DFT results

r2SCAN+rVV10//rev-vdW-DF2 predicts that adsorbed H atom on O-precovered Ru(0001), O precoverage 10.1 × 10¹⁴ cm⁻² (1.59 nm² cell) (remark: the same calculation in rev-vdW-DF2 missed its lab check on clean surfaces; the clean surface's cell may differ in width) has an adsorption energy penalty vs. the clean surface (positive = weaker binding) of 0.23 eV.